Relaxed structures from a DFT study of interstitial N at the perfect basal screw dislocation in GaN (P63mc)

They can include metastable forms and reference structures, such as a clean host or a free molecule. Learned potentials proposed many of the starting structures, and made any amorphous part.

The defect in the dipole's cell (Ga288N289, charge -1), relaxed in r2SCAN:
577
Lattice="16.6421 -15.5336 1.5917 16.5744 15.5336 -1.592 0 0 12.7345" pbc="T T T"
Ga 10.364 8.087 -0.665
N 23.27 7.447 -0.649
Ga 23.275 5.496 -0.55
N 12.206 7.459 -0.498
Ga 21.432 8.094 -0.496
N 21.436 10.046 -0.484
Ga 12.212 10.67 -0.518
N 21.431 4.879 -0.384
Ga 12.22 5.505 -0.431
N 17.74 7.459 -0.404
Ga 15.9 8.093 -0.407
N 15.903 10.043 -0.418
Ga 17.743 10.68 -0.399
N 15.906 4.867 -0.319
Ga 17.741 5.509 -0.32
N 17.742 12.629 -0.324
Ga 15.906 13.264 -0.308
N 12.205 2.266 -0.189
Ga 15.891 2.917 -0.151
Ga 21.391 2.932 -0.222
N 17.724 2.276 -0.138
N 15.923 -0.316 0.129
Ga 17.75 0.328 0.095
N 21.424 -0.326 0.171
Ga 12.237 0.32 0.18
Ga 23.217 0.352 0.22
N 3.865 2.275 0.211
N 17.762 -2.904 0.303
Ga 15.923 -2.266 0.294
Ga 29.795 2.931 0.281
N 12.243 -2.916 0.397
Ga 21.447 -2.277 0.378
N 10.428 -0.322 0.382
Ga 12.242 -4.861 0.51
Ga 10.411 -2.265 0.546
N 25.994 2.256 0.545
Ga 23.3 -4.855 0.608
N 23.288 -2.898 0.555
Ga 7.612 2.901 0.554
N 7.613 4.853 0.599
N 10.404 -5.493 0.684
Ga 26.045 5.506 0.741
N 27.011 -5.49 0.872
Ga 9.444 5.488 0.947
N 9.431 7.444 0.917
Ga 24.199 8.093 0.924
Ga 6.7 -4.841 0.96
N 6.691 -2.889 0.977
Ga 27.028 -2.281 0.97
N 24.214 4.867 1.039
N 27.067 -0.345 1.111
Ga 24.199 2.921 1.124
N 20.502 7.463 1.11
Ga 13.139 8.08 1.102
N 13.146 10.027 1.074
Ga 20.506 10.681 1.124
N 28.858 -2.918 1.173
Ga 4.855 -2.268 1.183
N 9.395 2.251 1.238
N 13.148 4.863 1.187
Ga 20.5 5.516 1.206
N 14.979 7.453 1.185
Ga 18.662 8.096 1.183
N 18.665 10.045 1.187
Ga 14.983 10.67 1.177
Ga 6.648 0.352 1.319
N 18.664 4.873 1.279
Ga 14.984 5.502 1.26
N 14.989 12.618 1.266
Ga 18.664 13.267 1.28
N 4.839 -0.318 1.395
Ga 28.865 0.317 1.414
N 20.463 2.274 1.399
Ga 13.135 2.915 1.392
Ga 18.639 2.923 1.436
N 32.562 -0.322 1.46
Ga 1.168 0.328 1.487
N 14.968 2.273 1.457
N 18.669 -0.319 1.712
Ga 14.993 0.324 1.704
Ga 20.488 0.335 1.715
N 15.035 -13.261 1.766
Ga 18.686 -12.612 1.764
N 13.171 -0.321 1.787
N 28.812 2.256 1.842
Ga 4.799 2.923 1.842
N 18.698 -10.662 1.924
N 15.003 -2.909 1.903
Ga 18.679 -2.269 1.887
N 24.284 -0.323 1.923
Ga 15.029 -10.022 1.957
Ga 20.536 -10.026 1.996
N 15.011 -8.076 2.012
Ga 18.692 -7.442 2.008
N 18.69 -5.492 1.99
Ga 15.005 -4.857 2.002
Ga 20.529 -4.863 2.044
N 20.516 -2.911 1.967
Ga 13.165 -2.269 1.961
Ga 9.444 0.322 1.964
N 6.594 2.245 2.022
N 13.193 -10.662 2.054
N 20.531 -8.077 2.08
Ga 13.17 -7.443 2.1
N 13.169 -5.497 2.098
Ga 26.988 2.896 2.135
N 24.231 -5.513 2.218
N 9.462 -2.905 2.181
Ga 24.233 -2.281 2.153
Ga 6.664 5.48 2.181
N 9.463 -8.082 2.296
Ga 24.23 -7.466 2.27
Ga 9.47 -4.854 2.288
N 26.989 4.837 2.291
Ga 26.068 -4.891 2.45
N 7.631 -5.488 2.53
N 26.053 -2.945 2.493
N 23.267 7.451 2.537
Ga 10.368 8.071 2.524
Ga 7.64 -2.253 2.559
Ga 26.047 0.279 2.646
N 10.39 4.854 2.583
Ga 23.266 5.5 2.635
N 12.211 7.449 2.69
Ga 21.43 8.097 2.69
N 21.434 10.048 2.702
Ga 12.226 10.638 2.667
N 3.926 -2.901 2.774
Ga 29.799 -2.282 2.793
N 7.687 -0.309 2.763
N 23.2 2.246 2.795
Ga 10.378 2.909 2.827
N 21.426 4.876 2.798
Ga 12.222 5.498 2.756
N 17.741 7.458 2.782
Ga 15.901 8.088 2.779
N 15.904 10.038 2.771
Ga 17.743 10.679 2.787
N 15.906 4.865 2.867
Ga 17.741 5.509 2.865
N 17.742 12.628 2.863
Ga 15.906 13.263 2.878
N 29.824 -0.335 2.968
Ga 3.91 0.339 3.038
N 12.207 2.267 2.997
N 17.721 2.275 3.049
Ga 15.889 2.916 3.036
Ga 21.395 2.927 2.951
N 2.088 -0.318 3.054
Ga 31.636 0.321 3.066
N 17.771 -13.26 3.34
N 15.915 -0.318 3.313
N 21.429 -0.329 3.339
Ga 17.739 0.327 3.278
Ga 15.946 -12.615 3.37
Ga 12.238 0.321 3.365
Ga 23.233 0.338 3.366
N 3.868 2.274 3.398
Ga 29.743 2.9 3.446
N 15.943 -10.668 3.535
Ga 17.779 -10.025 3.525
N 17.757 -2.908 3.487
Ga 15.92 -2.268 3.478
N 21.462 -10.66 3.59
N 17.77 -8.077 3.596
Ga 15.93 -7.442 3.604
N 15.928 -5.494 3.595
Ga 17.765 -4.857 3.574
N 12.243 -2.919 3.582
Ga 21.44 -2.282 3.554
N 10.43 -0.323 3.566
Ga 12.251 -10.038 3.669
N 12.236 -8.09 3.698
Ga 21.459 -7.456 3.685
N 21.455 -5.505 3.652
Ga 12.24 -4.866 3.695
N 23.274 -2.925 3.722
Ga 10.411 -2.266 3.73
N 25.978 2.161 3.734
Ga 7.613 2.901 3.74
N 23.298 -8.1 3.845
Ga 23.293 -4.88 3.784
N 7.614 4.854 3.786
Ga 10.396 -7.453 3.873
N 10.401 -5.502 3.869
Ga 26.042 5.461 3.922
N 27.017 -5.51 4.064
Ga 6.7 -4.845 4.144
Ga 27.046 -2.382 4.094
N 27.125 -0.449 4.09
Ga 9.445 5.489 4.136
N 9.433 7.446 4.109
Ga 24.203 8.086 4.107
N 6.691 -2.892 4.162
N 24.205 4.845 4.217
Ga 24.193 2.891 4.288
N 20.501 7.462 4.295
Ga 13.14 8.077 4.293
N 13.145 10.023 4.271
Ga 20.505 10.682 4.309
N 28.879 -2.954 4.352
Ga 4.856 -2.269 4.368
N 9.396 2.251 4.423
N 13.149 4.864 4.376
Ga 14.986 5.501 4.447
Ga 20.499 5.514 4.39
N 14.98 7.451 4.372
Ga 18.662 8.095 4.369
N 18.664 10.045 4.373
Ga 14.982 10.67 4.364
Ga 6.648 0.352 4.505
N 18.663 4.871 4.463
N 14.983 12.618 4.451
Ga 18.66 13.268 4.466
N 4.841 -0.319 4.583
N 32.551 -0.322 4.643
Ga 28.88 0.285 4.567
N 14.971 2.273 4.645
N 20.47 2.272 4.577
Ga 13.136 2.915 4.58
Ga 18.644 2.921 4.619
Ga 1.16 0.327 4.671
N 15.005 -13.266 4.941
N 18.661 -0.321 4.888
Ga 14.995 0.324 4.891
Ga 20.479 0.33 4.882
Ga 18.69 -12.613 4.951
N 13.173 -0.321 4.973
N 28.794 2.221 5.03
Ga 4.801 2.925 5.028
N 18.7 -10.663 5.109
Ga 15.012 -10.034 5.14
N 15.003 -2.911 5.088
N 20.513 -2.916 5.146
Ga 13.166 -2.27 5.145
Ga 18.677 -2.27 5.068
N 24.231 -0.362 5.059
Ga 9.445 0.322 5.149
N 13.175 -10.689 5.235
Ga 20.537 -10.027 5.182
N 15.004 -8.085 5.196
Ga 18.692 -7.443 5.192
N 18.688 -5.493 5.174
Ga 15.003 -4.86 5.186
Ga 20.528 -4.867 5.227
N 6.595 2.245 5.208
N 20.531 -8.079 5.266
Ga 13.162 -7.455 5.282
N 13.167 -5.506 5.281
Ga 24.204 -2.327 5.321
Ga 26.956 2.807 5.345
N 24.23 -5.514 5.402
N 9.462 -2.906 5.364
Ga 6.665 5.487 5.369
N 9.464 -8.114 5.48
Ga 24.231 -7.467 5.455
Ga 9.47 -4.854 5.47
Ga 26.054 0.056 5.526
N 26.968 4.772 5.487
Ga 26.067 -4.891 5.635
N 7.634 -5.493 5.714
N 26.049 -2.937 5.659
Ga 7.64 -2.253 5.742
N 23.267 7.451 5.718
Ga 10.363 8.09 5.715
N 10.391 4.856 5.769
Ga 23.264 5.501 5.812
N 7.688 -0.31 5.947
Ga 12.22 5.505 5.943
N 12.205 7.459 5.88
Ga 21.43 8.096 5.872
N 21.434 10.047 5.885
Ga 12.217 10.659 5.851
N 3.922 -2.901 5.959
Ga 29.792 -2.282 5.979
N 23.218 2.25 5.987
Ga 10.378 2.911 6.012
N 21.427 4.873 5.98
N 17.74 7.458 5.968
Ga 15.9 8.092 5.966
N 15.899 10.043 5.96
Ga 17.739 10.68 5.973
N 17.732 12.631 6.049
Ga 21.403 2.925 6.13
N 15.909 4.866 6.054
Ga 17.745 5.508 6.052
Ga 15.895 13.266 6.064
N 2.08 -0.317 6.24
N 29.801 -0.334 6.158
Ga 3.905 0.339 6.222
Ga 31.616 0.321 6.247
N 12.206 2.267 6.181
N 17.733 2.275 6.236
Ga 15.897 2.916 6.223
N 17.764 -13.26 6.519
Ga 15.936 -12.618 6.541
N 15.924 -0.317 6.499
N 21.393 -0.333 6.498
Ga 12.238 0.321 6.549
Ga 17.753 0.327 6.467
Ga 23.187 0.334 6.512
N 3.864 2.275 6.58
Ga 29.758 2.918 6.61
N 15.941 -10.67 6.712
Ga 17.776 -10.026 6.706
N 17.762 -2.904 6.674
Ga 15.923 -2.267 6.662
Ga 21.436 -2.281 6.733
N 21.465 -10.657 6.776
Ga 12.23 -10.06 6.849
N 17.77 -8.077 6.78
Ga 15.93 -7.442 6.783
N 15.93 -5.493 6.777
N 21.454 -5.502 6.837
Ga 17.767 -4.855 6.758
N 12.243 -2.919 6.765
N 10.43 -0.322 6.75
N 12.227 -8.105 6.881
Ga 21.459 -7.453 6.871
Ga 12.239 -4.864 6.875
N 23.269 -2.933 6.906
Ga 10.411 -2.265 6.913
Ga 7.613 2.904 6.924
N 23.301 -8.089 7.036
Ga 10.393 -7.453 7.048
N 10.401 -5.503 7.05
Ga 23.292 -4.879 6.972
N 7.615 4.857 6.97
N 27.074 -0.419 7.135
N 25.938 2.226 7.146
Ga 26.038 5.481 7.098
N 27.006 -5.482 7.261
Ga 6.701 -4.847 7.326
N 6.691 -2.893 7.344
Ga 27.027 -2.334 7.275
Ga 9.444 5.496 7.319
N 9.431 7.453 7.293
Ga 24.2 8.085 7.291
N 24.197 4.878 7.403
N 28.856 -2.93 7.535
Ga 24.158 2.942 7.51
N 20.505 7.459 7.48
Ga 13.133 8.099 7.481
N 13.13 10.052 7.463
Ga 14.971 10.683 7.549
Ga 20.506 10.682 7.492
Ga 4.856 -2.269 7.551
N 9.395 2.251 7.607
N 13.149 4.866 7.558
N 18.673 4.869 7.65
Ga 14.983 5.507 7.629
Ga 20.51 5.509 7.578
N 14.972 7.459 7.555
Ga 18.665 8.095 7.552
N 18.666 10.046 7.555
N 14.957 12.637 7.638
Ga 18.66 13.27 7.647
Ga 28.808 0.341 7.743
Ga 6.647 0.353 7.687
N 4.84 -0.319 7.765
N 32.533 -0.317 7.828
N 14.971 2.274 7.827
N 20.497 2.273 7.772
Ga 13.137 2.917 7.762
Ga 18.662 2.918 7.807
Ga 1.148 0.329 7.855
N 15.009 -13.264 8.116
Ga 18.686 -12.613 8.131
N 18.685 -0.314 8.082
Ga 14.997 0.325 8.074
Ga 20.516 0.33 8.083
N 24.087 -0.35 8.156
N 13.174 -0.321 8.156
Ga 25.785 0.481 8.165
N 28.829 2.284 8.19
Ga 4.799 2.926 8.21
N 18.699 -10.662 8.29
Ga 15.017 -10.026 8.315
N 15.004 -2.909 8.271
N 20.524 -2.903 8.339
Ga 13.167 -2.269 8.328
Ga 18.685 -2.265 8.255
Ga 9.445 0.323 8.332
N 13.182 -10.67 8.408
Ga 20.536 -10.023 8.366
N 15.007 -8.078 8.377
Ga 18.693 -7.439 8.375
N 18.693 -5.489 8.358
Ga 15.005 -4.857 8.367
Ga 20.532 -4.856 8.414
N 6.593 2.245 8.39
N 20.532 -8.074 8.452
Ga 13.165 -7.447 8.454
N 13.169 -5.5 8.459
N 9.462 -2.906 8.547
Ga 24.203 -2.274 8.491
Ga 6.666 5.492 8.55
Ga 24.237 -7.443 8.644
N 24.242 -5.479 8.594
Ga 27.055 2.977 8.552
N 9.463 -8.099 8.657
Ga 9.47 -4.855 8.652
N 27.001 4.899 8.671
Ga 26.074 -4.824 8.836
N 7.633 -5.493 8.898
N 26.057 -2.831 8.872
Ga 7.64 -2.253 8.924
N 23.272 7.449 8.911
Ga 10.363 8.101 8.894
N 10.39 4.857 8.95
Ga 23.278 5.498 9.017
Ga 12.189 10.718 9.033
N 3.922 -2.9 9.142
N 7.687 -0.309 9.129
Ga 12.218 5.508 9.123
N 12.201 7.462 9.059
N 17.739 7.459 9.148
Ga 15.9 8.096 9.145
Ga 21.434 8.095 9.057
N 15.9 10.047 9.136
N 21.436 10.047 9.068
Ga 29.763 -2.248 9.16
N 23.256 2.248 9.21
Ga 10.378 2.912 9.194
N 15.907 4.869 9.235
N 21.441 4.868 9.172
Ga 17.744 5.508 9.232
Ga 17.74 10.682 9.153
N 17.732 12.633 9.228
Ga 15.895 13.273 9.243
N 29.737 -0.294 9.34
Ga 21.428 2.915 9.336
N 2.079 -0.315 9.418
Ga 3.905 0.34 9.402
Ga 31.593 0.328 9.427
N 12.205 2.266 9.363
N 17.73 2.276 9.414
Ga 15.896 2.918 9.402
Ga 17.755 0.329 9.649
N 17.762 -13.259 9.701
Ga 15.935 -12.615 9.721
N 15.926 -0.316 9.681
N 21.459 -0.313 9.72
Ga 12.238 0.321 9.731
Ga 15.925 -2.265 9.845
Ga 23.297 0.331 9.774
N 26.564 0.921 9.803
N 3.863 2.276 9.762
Ga 29.775 2.938 9.797
N 15.94 -10.666 9.892
Ga 17.777 -10.024 9.887
Ga 17.768 -4.852 9.941
N 12.243 -2.918 9.947
N 17.764 -2.902 9.856
Ga 21.452 -2.263 9.927
N 10.43 -0.323 9.933
N 21.465 -10.656 9.958
Ga 12.264 -10.008 10.027
N 17.77 -8.074 9.961
Ga 15.931 -7.438 9.965
N 15.93 -5.489 9.96
N 21.467 -5.487 10.021
N 12.243 -8.068 10.062
Ga 21.465 -7.442 10.053
Ga 12.241 -4.864 10.058
N 23.296 -2.879 10.107
Ga 10.411 -2.265 10.095
Ga 7.612 2.903 10.105
N 23.303 -8.083 10.215
Ga 10.397 -7.447 10.23
N 10.402 -5.497 10.233
Ga 23.302 -4.841 10.163
N 26.142 2.273 10.246
N 7.614 4.855 10.15
Ga 26.055 5.515 10.293
N 27.004 -5.471 10.434
Ga 6.701 -4.844 10.509
N 6.691 -2.89 10.527
Ga 26.97 -2.131 10.499
Ga 9.443 5.495 10.498
N 9.429 7.452 10.469
Ga 24.201 8.1 10.477
N 24.239 4.834 10.595
N 13.131 10.059 10.62
N 28.799 -2.841 10.722
Ga 4.856 -2.268 10.733
Ga 24.218 2.875 10.733
N 13.148 4.865 10.738
N 14.972 7.462 10.735
N 20.503 7.46 10.66
Ga 13.132 8.103 10.651
Ga 18.664 8.096 10.733
N 18.666 10.046 10.736
Ga 14.976 10.681 10.727
Ga 20.507 10.682 10.674
N 27.029 -0.036 10.82
N 9.394 2.251 10.789
N 18.667 4.872 10.831
Ga 14.981 5.509 10.81
Ga 20.504 5.512 10.757
N 14.972 12.63 10.816
Ga 18.662 13.269 10.828
N 4.839 -0.318 10.946
Ga 6.647 0.353 10.869
Ga 13.136 2.917 10.943
N 32.532 -0.311 11
Ga 1.151 0.33 11.032
Ga 28.912 0.392 11.005
N 14.97 2.273 11.007
N 20.477 2.275 10.952
Ga 18.649 2.922 10.986
N 15.015 -13.259 11.303
Ga 18.685 -12.611 11.313
N 13.174 -0.321 11.338
N 18.682 -0.315 11.263
Ga 14.996 0.324 11.255
Ga 20.508 0.335 11.262
Ga 18.686 -2.265 11.438
N 28.878 2.316 11.415
Ga 4.798 2.925 11.392
N 18.698 -10.661 11.472
Ga 15.027 -10.02 11.501
Ga 20.536 -10.022 11.547
N 18.693 -5.489 11.54
N 15.005 -2.906 11.454
N 20.524 -2.904 11.52
Ga 13.166 -2.269 11.511
N 24.272 -0.286 11.506
Ga 9.444 0.322 11.515
N 13.19 -10.654 11.59
N 15.012 -8.073 11.561
N 20.533 -8.072 11.631
Ga 13.173 -7.435 11.644
Ga 18.694 -7.439 11.558
N 13.171 -5.491 11.646
Ga 15.007 -4.854 11.551
Ga 20.533 -4.856 11.596
N 6.593 2.245 11.572
N 9.462 -2.904 11.73
Ga 24.23 -2.235 11.714
Ga 6.664 5.486 11.729
N 9.464 -8.076 11.847
Ga 24.236 -7.441 11.825
N 24.244 -5.479 11.774
Ga 9.472 -4.852 11.837
Ga 27.084 2.979 11.778
N 27.012 4.897 11.856
Ga 26.078 -4.82 12.004
N 7.633 -5.483 12.082
N 26.071 -2.846 12.053
Ga 7.64 -2.252 12.108
N 10.39 4.856 12.131
N 3.924 -2.9 12.324
Ga 29.781 -2.256 12.348
N 7.686 -0.309 12.313
Ga 25.982 0.383 12.414
N 23.195 2.256 12.384
Ga 10.378 2.91 12.376
N 2.081 -0.315 12.598
N 29.819 -0.313 12.551
Ga 3.907 0.34 12.585
Ga 31.639 0.327 12.629
N 17.765 -13.258 12.885
Ga 15.939 -12.613 12.91
N 15.942 -10.665 13.079
N 21.463 -10.658 13.14
Ga 17.779 -10.024 13.072
N 17.771 -8.075 13.145
N 15.93 -5.489 13.145
Ga 17.768 -4.854 13.124
Ga 12.276 -10.012 13.217
N 12.246 -8.07 13.248
Ga 15.933 -7.437 13.151
Ga 21.462 -7.447 13.236
N 21.463 -5.494 13.203
N 23.3 -8.092 13.392
Ga 10.402 -7.441 13.421
